Computed values

Calculations on Cu at the Si position in ilmenite-type zinc metasilicate (space group R-3) (1/8 substitution) with DD-r2SCANH (remark: doubtful: the run may have ended in a false, metastable or unconverged electronic or spin state) yield a calculated widest gap near the Fermi level of 3.058 eV and a calculated gap between filled and empty levels of 0.000 eV.
Calculations on AgSnBi (space group I4mm) with PET-OMAD-S (machine-learned potential) yield an elastic constant C44 of 6.24 GPa, a Poisson's ratio (Hill average) of 0.428, a longitudinal speed of sound in a polycrystal of 2.701 km/s, a transverse speed of sound in a polycrystal of 0.959 km/s and an elastic Debye temperature of 112.2 K.
With HSE06 hybrid DFT, we obtain for BaPd2SnSb(010) surface (space group P21/m) (7.0 Å slab) a work function of 3.56 eV.
With HSE06 hybrid DFT, we obtain for a freestanding sheet of MnSnS4 (space group P2/m) (3-layer slab) a net magnetic moment of 0.50 μB/atom.
Calculations on GdZnSn2 (space group P4/nmm) with MACE-MPA-0 (machine-learned potential) (remark: without LO-TO splitting) yield a highest zone-center phonon frequency of 157 cm-1.
Calculations on Y3PdIn2Al3(10-10) surface (space group P-62m) (12.3 Å slab) with r2SCAN meta-GGA yield a mean distance to the nearest neighbour of 2.807 Å, a distance between the film's outermost nuclei of 10.93 Å and a shortest distance between two atoms of 2.678 Å.
Calculations on a sheet of HfSnPtSe6 (space group Cm) (1 layer) with r2SCAN+D3(BJ) yield a formation energy of -0.70 eV/atom.
With BLYP+D3, we obtain for S at the O position (next to 1 Zn) in Sr2ZnO3 (space group Immm) (1/15 substitution) (remark: doubtful: it includes the strain energy of another functional's geometry) a substitution energy of 2.43 eV.
Calculations on TaPt2Pd (space group Pmmn) with DFT (PBEsol) yield a volume of 15.2 Å³/atom.
With HSE06 hybrid DFT, we obtain for a neutral C vacancy (next to 1 C) in Si2C (space group P2/m) (24-atom cell) a density of states within about 0.4 eV of the Fermi level of 0.136 states/eV per atom.
With r2SCAN meta-GGA, we obtain for Zr at the Al position in B2 cobalt monoaluminide (space group Pm-3m) (1/16 substitution) a lattice constant a of 2.849 Å, a mean distance from the doped site to its 8 nearest neighbours of 2.521 Å and a change in volume per atom of 2.796 %.
Calculations on Y6P5As(010) surface (space group C2/m) (17.9 Å slab) with HSE06 hybrid DFT yield a density of states within about 0.2 eV of the Fermi level of 0.090 states/eV per atom.
Calculations on the (010) surface of Co2Hf3Ge4 (space group C2/m) (7.9 Å film) with DFT-LDA yield a density of states within about 0.2 eV of the Fermi level of 0.807 states/eV per atom, a spin polarisation near the Fermi level of -8.21 % and a largest spin moment on one atom of 0.491 μB.
With SCAN+rVV10, we obtain for Tb3Mn3Ga2Si (space group P31m) a density of states within about 0.4 eV of the Fermi level of 1.237 states/eV per atom, a spin polarisation near the Fermi level of -52.88 % and a largest spin moment on one atom of 5.939 μB.
Calculations on HfCoNiGa(110) surface (space group F-43m) (6.3 Å slab) with PET-OMat-S (machine-learned potential) yield a surface energy of 1.66 J/m2.
With r2SCAN meta-GGA, we obtain for Bi at the As position (site 3 of 5) in Ga6PAs5 (space group Pm) (1/10 substitution) a calculated widest gap near the Fermi level of 0.576 eV and a calculated gap between filled and empty levels of 0.576 eV.
Calculations on a neutral In vacancy in PdCu2In (space group P4/mmm) (32-atom supercell) with HSE06 hybrid DFT yield a density of states within about 0.4 eV of the Fermi level of 0.272 states/eV per atom.
With DFT (PBEsol), we obtain for a (110)-oriented film of WRu2Si (thickness ≈ 8 Å, indices referred to the ordered cell, Fe substituted for the outermost Ru) a mean distance to the nearest neighbour of 2.448 Å, a height between the outermost atoms of 6.261 Å and a distance from a replaced site to the nearest atom of the rest of the film of 2.319 Å.
Calculations on Sc at the Pt position (site 2 of 2) in TiAl3-type VPt3 (1/27 substitution) with AM05 (remark: doubtful: it includes the strain energy of another functional's geometry) yield a substitution energy of -1.25 eV.
With DFT (PBEsol), we obtain for the (110) surface of CaBi (space group P4/mmm) (10.5 Å film) a calculated band gap of 0.00 eV.
With AM05, we obtain for vanadium at the Te position in PbGeTeO6 (space group P312) (1/6 substitution) (remark: doubtful: it includes the strain energy of another functional's geometry) a substitution energy of -2.52 eV.
With HSE06 hybrid DFT, we obtain for ZnAl3(110) surface (space group P4/mmm) (8.0 Å slab) a density of states within about 0.2 eV of the Fermi level of 0.358 states/eV per atom.
Calculations on Sr at the La position in lanthanum orthoantimonate (space group C2/c) (1/8 substitution) with HSE06 hybrid DFT yield a calculated widest gap near the Fermi level of 3.336 eV, a calculated gap between filled and empty levels of 0.287 eV, a net spin moment of the cell of 1 μB and a largest spin moment on one atom of 0.390 μB.
Calculations on Ge substituting for Ga in In3GaP2Sb2 (space group R3m) (1 in 4) with DFT-LDA yield a density of states within about 0.4 eV of the Fermi level of 0.130 states/eV per atom.
With DFT (PBEsol), we obtain for the (100) surface of BeZnGe2As4 (space group I-4) (13.8 Å film) an ionization energy of 5.09 eV.
With DFT (PBEsol), we obtain for Co substituting for Ni in ZrNiB4 (space group Cmmm) (1 in 4) a substitution energy of -0.46 eV.
With HSE06 hybrid DFT, we obtain for the (001) surface of Ag2Zn3Ga2 (space group C2/m) (13.0 Å film) (remark: doubtful: it includes the strain energy of another functional's geometry) a surface energy of 0.68 J/m2.
With SevenNet-0 (machine-learned potential), we obtain for a neutral N vacancy in Mg2Sc6N (space group Fm-3m) (36-atom cell, from the pure elements) a formation energy of 4.01 eV.
With r2SCAN meta-GGA, we obtain for Sr2Ag3GaSn4 (space group P-4m2) a volume of 25.3 Å³/atom.
With r2SCAN meta-GGA, we obtain for a neutral In vacancy (site 1 of 3) in In3Ga2AlAs6 (space group Pm) (24-atom supercell) a mean outward shift of the defect site's first shell of neighbours of -0.249 Å and a largest shift of a host atom of 0.325 Å.
Calculations on a neutral Ge vacancy (site 2 of 3) in SiGe (space group P-6m2) (36-atom supercell) with TM (remark: doubtful: the moment doesn't fit the electron count, so bands are partly filled on this k-mesh) yield a net spin moment of the cell of 0.750 μB and a largest spin moment on one atom of 0.147 μB.
With DFT (PBEsol), we obtain for Na at the Sr position in SrAg5 (space group F-43m) (1/4 substitution) (remark: doubtful) a substitution energy of 0.99 eV.